Simulation summary

HfI4 adsorbed on a full inhibitor layer of trimethoxy(propyl)silane (bound by Si(nPr)(OMe)3 + H* → SiC5H13O2* + CH4O; 2.8 per nm²), less one molecule per cell, on amorphous SiO₂ with 4.1 OH/nm² (supercell area of 1.45 nm²) was studied in optB88-vdW//r2SCAN+rVV10 (remark: not checked against measurements; one patch of a glass that a learned potential made; the slab has a lower form), where its non-dissociative adsorption energy (negative if bound) equals -1.41 eV.
the gas-phase oxidative addition Ir(hfac)(CO)2 + H2 → IrH2(hfac)(CO)2 (hfac: hexafluoroacetylacetonate) was studied in transition-state theory with Eckart tunneling on ωB97M-V//ωB97X-D3(BJ) (remark: this method missed its lab check on rates; may be far slower at low pressure), where its decadic logarithm of the reaction rate constant in cm³ per molecule per second at 100 °C in the high-pressure limit equals -23.9, its decadic logarithm of the reaction rate constant in cm³ per molecule per second at 200 °C in the high-pressure limit equals -21.3, its decadic logarithm of the reaction rate constant in cm³ per molecule per second at 300 °C in the high-pressure limit equals -19.6 and its decadic logarithm of the reaction rate constant in cm³ per molecule per second at 400 °C in the high-pressure limit equals -18.4.
A vacant zirconium site (Va_Zr) in Al₃Zr (space group I4/mmm) (tetragonal D0₂₃ phase, Pearson symbol tI16) was studied in RPBE + dilute-defect thermodynamics (remark: not checked against measurements), where its effective defect formation energy in the stoichiometric compound at low temperature equals 1.42 eV.
Within HSE06 (relaxed in HSE06), interstitial O in non-crystalline Ga-Zn oxide of metal ratio Ga:Zn = 1:1 (at a site where it rests at charge 0 as a peroxide ion, with O bonded to Ga at 1.94 Å, Zn at 2.05 Å, Zn at 2.06 Å, and O bonded to Zn at 1.95 Å, Zn at 2.33 Å, Zn at 2.41 Å) (remark: a learned potential made the glass; not checked against measurements, and a related check on crystals missed; one site in one model) is found to have an effective U of the defect of -0.47 eV.
An O atom (bonded to 2 In and 1 Zn; 3.02 Å from the defect) at an O vacancy (charge 0; the missing O was bonded to 2 In and 1 Ga; nearest metals In at 1.5 Å, In at 2.0 Å, Ga at 2.9 Å, Ga at 3.2 Å and In at 3.2 Å) in amorphous InGaZnO4 of low density (5.53 g/cm³) was studied in HSE06 on r2SCAN geometries (remark: such values missed their lab check; a learned potential made the glass), where its ¹⁷O NMR quadrupolar coupling parameter C_Q equals 5.43 MHz.
the gas-phase DEA channel HfCl(OH)₃ + e⁻ → HfCl(OH)₂ + OH⁻ was studied in PBE0-D3(BJ)//ωB97X-D3(BJ) (remark: not checked against measurements), where its thermochemical threshold E_th(0 K) equals 3.95 eV.
The reaction C2H3O2* + H2 → AcOH + H* at a full inhibitor layer of acetic acid (bound by AcOH → C2H3O2* + ½ H2; 7.6 per nm²) on clean Ru(0001) (1.57 nm² surface unit cell, gas-phase pressure of 10 Pa) was studied in transition-state theory on rev-vdW-DF2//r2SCAN+rVV10 (remark: r2SCAN+rVV10 missed its lab check on layers' densities and losses; includes a rearrangement of the surface), where its activation energy of the reaction from the adsorbed state, from the local Arrhenius slope at 250 °C equals 1.36 eV and its log10[k(250 °C)/s⁻¹] for the adsorbed precursor state reacting equals -0.3.
Within r2SCAN-D4//ωB97X-D3(BJ), the gas-phase dissociation GaS → Ga + S (remark: not checked against measurements) is found to have a bond strength (BDE, 0 K) of 3.77 eV.
the loss of one H atom from adsorbed CH₃C(O)O to the Rh(111) surface, leaving CH₂C(O)O* and H* was studied in optB88-vdW//rev-vdW-DF2 (remark: the same calculation in rev-vdW-DF2 missed its lab check), where its forward activation barrier from the adsorbed reactant equals 1.15 eV.
The reaction RuCp2 → Ru(C5H5)* + C5H5* (RuCp2 = bis(cyclopentadienyl)ruthenium) on clean Mo(110) (1.12 nm² surface unit cell, gas-phase pressure of 10 Pa) was studied in transition-state theory on r2SCAN+rVV10 (remark: this method missed its lab check on sticking probabilities; a higher saddle may lie on the way; crowded by its periodic images; the adsorbed molecule has a nearly broken bond; the product can fall back, so it assumes a further step that takes 1 s; with estimated vibrations), where its common logarithm of the net per-site reaction rate in s⁻¹ at 150 °C, competition from other reactions ignored equals 0.4, its common logarithm of the net per-site reaction rate in s⁻¹ at 250 °C, competition from other reactions ignored equals 2.7, its common logarithm of the net per-site reaction rate in s⁻¹ at 350 °C, competition from other reactions ignored equals 3.6 and its common logarithm of the net per-site reaction rate in s⁻¹ at 450 °C, competition from other reactions ignored equals 3.2.
Within PBEsol on HSE06 geometries, a vacancy of N next to interstitial H in β-Si3N4 (space group P63/m) (charge +1, spin 1/2, on the N site with 3 Si at a mean 1.73 Å, about Cs symmetry, nucleus: Si with 3 N at 1.69 to 1.71 Å, 3.1 Å from the atom with the most spin) (remark: this charge is never the stable one) is found to have a net unpaired spin inside the atomic Voronoi polyhedron of 0.153 electrons.
The etch step (*Ge)2(*SiCl)GeCl + Cl2(g) → (*Ge)2GeCl2 + *SiCl2 (Cl2 breaking the Ge-Si dimer bond) on chlorine-passivated Si₀.₅Ge₀.₅(100)-2×1 surface with a single Cl bonded to every dimer atom (attack on the 2.47 Å bond of Ge, initial distances to Cl, Ge, Ge and Si of 2.16, 2.44, 2.45 and 2.47 Å respectively, 1.22 nm² slab cell) was studied in RPBE//r2SCAN+rVV10 (remark: not checked against measurements; one random arrangement of the alloy), where its reactant adsorption energy (negative if bound) equals 0.09 eV, its ΔE (separated reactants → product) equals -0.17 eV and its reaction energy at the most favourable site found (product relative to separated reactants) equals -0.35 eV.
a Ga dangling bond back-bonded to three N atoms near the HfO₂/GaN(0001) interface (0.7 Å into the GaN from interface 1, the Ga face, (0001), of GaN against HfO2, total charge +1, reaction: Ga-H + H on an anion → bare Ga + H2) was studied in HISS (remark: one path at one site in one model; not checked against measurements), where its energy of the initial structure minus the summed energies of a lone neutral dangling bond, a gas-phase H₂ molecule and a hole at the GaN VB maximum equals -3.90 eV, its saddle-point energy referenced to the lone neutral dangling bond, a free H₂ molecule and a hole at the GaN VBM equals -2.96 eV and its energy of the final configuration relative to an isolated uncharged dangling bond, H₂ in vacuum and a hole at the valence-band maximum of GaN equals -3.46 eV.
Within LAK on r2SCAN geometries, an O atom (bonded to 2 In and 2 Zn; 3.90 Å from the defect) at an O vacancy (charge 0; the missing O was bonded to 1 In and 3 Zn; nearest metals In at 1.7 Å, Zn at 2.0 Å, Zn at 2.3 Å, Zn at 2.5 Å and Zn at 3.4 Å) in amorphous In-Ga-Zn oxide (In:Ga:Zn = 3:1:2) (remark: such values missed their lab check; a learned potential made the glass; it may ionize in a larger cell) is found to have a ¹⁷O NMR quadrupolar coupling parameter C_Q of 2.90 MHz.
Within DFT (LDA), wurtzite GaN with 4.17% Sr and 4.17% Si on the cation sublattice (zero pressure, one Ga₄₄Sr₂Si₂N₄₈ SQS, single-domain state) (remark: not checked against measurements) is found to have a piezoelectric constant e33 of 0.80 C/m2, a piezoelectric constant e31 of -0.43 C/m2, a piezoelectric constant e15 of -0.35 C/m2 and an e31,eff of a substrate-clamped thin film of -0.65 C/m2.
The nitrogen-vacancy pair (N_C–Va_Si) in 3C-SiC (3C polytype, charge 0, spin 3/2, about C3v symmetry, nucleus: C with 3 Si at 1.84 Å, with the most spin, mean of 3 alike) was studied in r2SCAN on HSE06 geometries (remark: a state with opposed spins is lower; not HSE06's ground state), where its net unpaired spin inside the atomic Voronoi polyhedron equals 0.755 electrons.
the reaction RuCp2(g) + 1/3 Si3H8(g) → RuSi(s) + 2 CpH(g) + 1/3 H2(g) was studied in CCSD(T) with measured sublimation enthalpies and rev-vdW-DF2's formation energy of the solid, where its 298 K reaction enthalpy equals -1.08 eV.
Within CCSD(T)//ωB97X-D3(BJ), the gas-phase reaction Al(CH3CH(CH3)O)(CH3)2 + cyclo[NHSiH2NHSiH2] → Al(cyclo[NSiH2NHSiH2])(CH3)2 + CH3CH(CH3)OH (second reactant: a molecular model of a silazane ring of two Si; surface modeled: silicon nitride) (remark: not checked against measurements; a structure keeps a stray imaginary mode) is found to have an enthalpy change from reactants to products at 298 K of 22.1 kJ/mol.
Si-terminated hexagonal MoSi₂(101̄1) with an adsorbed layer of SiH (A = 1.07 nm²) was studied in rev-vdW-DF2, where its Φ(θ = 0.9 nm⁻²) equals 4.95 eV, its mean Bader partial charge summed over each adsorbate, at 0.9 adsorbates per square nanometer equals -0.02 e, its Φ(θ = 3.7 nm⁻²) equals 4.62 eV, its mean Bader partial charge summed over each adsorbate, at 3.7 adsorbates per square nanometer equals -0.03 e, its Φ(θ = 5.6 nm⁻²) equals 4.25 eV and its mean Bader partial charge summed over each adsorbate, at 5.6 adsorbates per square nanometer equals -0.06 e.
the gas-phase abstraction pathway from SiHCl₃ + SiCl₃ to SiHCl₂ + SiCl₄ was studied in ωB97X-D3(BJ), where its ΔS_r(T = 298 K, P = 1 bar) equals -6.0 J/(mol K) and its zero-point energy correction to the reaction enthalpy equals -2.0 kJ/mol.
Within DFT (r2SCAN), a single N-for-O substitution in amorphous-phase In₂O₃ (on a fourfold-coordinated O site with In neighbors at 2.12, 2.13, 2.26 and 2.36 Å in the defect-free host) (remark: a learned potential made the glass; not checked against measurements, and a related check on crystals missed; a single hole may be bound too weakly; one site in one model) is found to have a (+/0) defect level below the bottom of the conduction band of 0.26 eV, a (0/-) defect level below the bottom of the conduction band of 0.36 eV, a (+/0) defect level above the top of the valence band of 0.65 eV and a (0/-) defect level above the top of the valence band of 0.56 eV.
Within hybrid DFT (HSE06), the fluorine-fluorine pair (Fᵢ–Fᵢ) in Si (most stable geometry for each charge state) (remark: the pair may not be bound) is found to have a relaxation volume of the defect with charge +2, electron chemical potential at the VBM of 26.1 Å^3, a relaxation volume ΔV_rel of the +2 charge state, Fermi energy at the conduction band edge of 20.4 Å^3, a minimum dE_f/dε over defect orientations for biaxial tensile strain in the (001) plane, q = +2, E_F at the VBM of -202 meV/%, an upper bound over defect orientations of the formation energy change per unit tensile biaxial strain in the (001) plane, charge +2, Fermi level at VBM of -199 meV/%, a strain derivative of the defect formation energy for uniaxial stress along [110] (tensile strain positive), charge state +2, E_F at the VBM, minimum over defect orientations of -169 meV/% and an upper limit over orientations of the formation energy vs. tensile strain slope, uniaxial stress along [110], charge +2, Fermi energy at the valence band edge of -17 meV/%.
4H-SiC:P (P63mc, 1.56% of Si sites, [P] = 7.6×10²⁰ cm⁻³) (periodically repeated neutral dopants, k site coordinated by 4 C, r2SCAN lattice constants of the pristine host, site symmetry 3m, no SOC) was studied in DFT (r2SCAN) (remark: not checked against measurements; another form is close in energy, and other methods may prefer it), where its number of delocalised electrons contributed per dopant equals 1.
Within DFT (r2SCAN), L21 ScPt₂In (r2SCAN-relaxed structure) (remark: the lattice has imaginary phonons at 295 K in one or more functionals) is found to have a ρ₀λ figure of merit in the constant-mean-free-path approximation of 9.65 ×10⁻¹⁶ Ω m².